r²SCAN predicts that an O atom (bonded to 1 In and 3 Zn; 2.32 Å from the defect) at an O vacancy holding one H (charge -1; as H on metal; the missing O was bonded to 1 In and 3 Zn; nearest metals In at 1.4 Å, Zn at 2.2 Å, Zn at 2.4 Å, Zn at 3.0 Å and In at 3.2 Å) in amorphous InGaZnO4 (remark: not checked against measurements; a learned potential made the glass; metals trap two of the electrons, and in HSE06 such forms are almost never as stable as charge +1; includes a lasting rearrangement of the glass; without the cell's charged background, about 0.2 eV higher per unit of positive charge; with the core hole its sign may differ) has an O 1s binding energy shift in the initial-state approximation, relative to the O mean in the pristine film of -0.75 eV and an initial-state contribution to the O 1s binding energy shift, referenced to the same atom with no defect present of -0.67 eV. r²SCAN gives an O atom (bonded to 1 In and 3 Zn; 3.02 Å from the defect) at interstitial H (charge -1; as a hydroxyl; nearest metals Zn at 2.5 Å, In at 2.6 Å, Zn at 2.6 Å, Zn at 2.9 Å and Zn at 3.0 Å) in amorphous In-Ga-Zn-O (In:Ga:Zn = 1:1:2) (remark: not checked against measurements; a learned potential made the glass; it may ionize in a larger cell; metals trap two of the electrons, and in HSE06 such forms are almost never as stable as charge +1; includes a lasting rearrangement of the glass; without the cell's charged background, about 0.2 eV higher per unit of positive charge; with the core hole its sign may differ) an O 1s binding energy shift in the initial-state approximation, relative to the O mean in the pristine film of -0.34 eV and an initial-state contribution to the O 1s binding energy shift, referenced to the same atom with no defect present of -0.22 eV. r²SCAN gives an O atom (bonded to 1 In, 1 Ga and 1 Zn; 3.22 Å from the defect) at interstitial H (charge -1; as a hydroxyl; nearest metals Ga at 2.3 Å, In at 2.7 Å, In at 2.7 Å, Zn at 3.1 Å and In at 3.2 Å) in amorphous In-Ga-Zn-O (In:Ga:Zn = 3:1:2) (remark: not checked against measurements; a learned potential made the glass; metals trap two of the electrons, and in HSE06 such forms are almost never as stable as charge +1; includes a lasting rearrangement of the glass; without the cell's charged background, about 0.2 eV higher per unit of positive charge; with the core hole its sign may differ) an O 1s binding energy shift in the initial-state approximation, relative to the O mean in the pristine film of -0.40 eV and an initial-state contribution to the O 1s binding energy shift, referenced to the same atom with no defect present of -0.06 eV. r²SCAN gives an O atom (bonded to 1 In, 1 Ga and 1 Zn; 2.71 Å from the defect) at interstitial H (charge -1; as H on metal; nearest metals Zn at 1.7 Å, In at 1.8 Å, Zn at 2.6 Å, Zn at 3.1 Å and Ga at 3.2 Å) in amorphous In-Ga-Zn oxide (In:Ga:Zn = 5:1:3) (remark: not checked against measurements; a learned potential made the glass; usually not the lowest form at this charge; without the cell's charged background, about 0.2 eV higher per unit of positive charge; with the core hole its sign may differ) an O 1s binding energy shift in the initial-state approximation, relative to the O mean in the pristine film of -0.14 eV and an initial-state contribution to the O 1s binding energy shift, referenced to the same atom with no defect present of -0.01 eV. r²SCAN gives an O atom (bonded to 2 In and 1 Ga; 3.49 Å from the defect) at interstitial H (charge +1; as a hydroxyl; nearest metals In at 2.7 Å, In at 2.7 Å, In at 2.8 Å, In at 2.8 Å and In at 2.9 Å) in amorphous In-Ga-Zn oxide (In:Ga:Zn = 10:1:1) (remark: not checked against measurements; a learned potential made the glass; without the cell's charged background, about 0.2 eV higher per unit of positive charge; with the core hole its sign may differ) an O 1s binding energy shift in the initial-state approximation, relative to the O mean in the pristine film of 0.24 eV and an initial-state contribution to the O 1s binding energy shift, referenced to the same atom with no defect present of 0.13 eV. r²SCAN gives an O atom (bonded to 1 In and 3 Zn; 3.92 Å from the defect) at an O vacancy holding two H (charge +2; as one H on metal and a hydroxyl; the missing O was bonded to 1 Ga and 3 Zn; nearest metals Ga at 1.8 Å, Zn at 2.1 Å, Zn at 2.3 Å, Zn at 2.8 Å and Zn at 3.3 Å) in amorphous In-Ga-Zn-O (In:Ga:Zn = 1:3:6) (remark: not checked against measurements; a learned potential made the glass; the structure isn't a minimum in HSE06; without the cell's charged background, about 0.2 eV higher per unit of positive charge; with the core hole its sign may differ) an O 1s binding energy shift in the initial-state approximation, relative to the O mean in the pristine film of -0.62 eV and an initial-state contribution to the O 1s binding energy shift, referenced to the same atom with no defect present of 0.05 eV. r²SCAN gives an O atom (bonded to 1 Ga and 3 Zn; 3.41 Å from the defect) at an O vacancy (charge +2; the missing O was bonded to 2 Ga and 1 Zn; nearest metals Ga at 1.9 Å, Ga at 2.0 Å, Zn at 2.2 Å, Zn at 3.1 Å and Ga at 3.2 Å) in amorphous GaZnO_x (Ga/Zn = 1/1) (remark: not checked against measurements; a learned potential made the glass; without the cell's charged background, about 0.2 eV higher per unit of positive charge; with the core hole its sign may differ) an O 1s binding energy shift in the initial-state approximation, relative to the O mean in the pristine film of 0.59 eV and an initial-state contribution to the O 1s binding energy shift, referenced to the same atom with no defect present of 0.23 eV. r²SCAN gives an O atom (bonded to 1 In, 1 Ga and 1 Zn; to 2 In, 1 Ga and 1 Zn without the defect; 2.62 Å from the defect) at an O vacancy holding one H (charge -1; as H on metal; the missing O was bonded to 1 In, 1 Ga and 1 Zn; nearest metals In at 2.2 Å, In at 2.6 Å, Ga at 3.3 Å, Zn at 3.6 Å and Ga at 3.8 Å) in amorphous In-Ga-Zn-O (In:Ga:Zn = 2:1:1) (remark: not checked against measurements; a learned potential made the glass; it may ionize in a larger cell; metals trap two of the electrons, and in HSE06 such forms are almost never as stable as charge +1; includes a lasting rearrangement of the glass; without the cell's charged background, about 0.2 eV higher per unit of positive charge; with the core hole its sign may differ) an O 1s binding energy shift in the initial-state approximation, relative to the O mean in the pristine film of -0.46 eV and an initial-state contribution to the O 1s binding energy shift, referenced to the same atom with no defect present of 0.00 eV.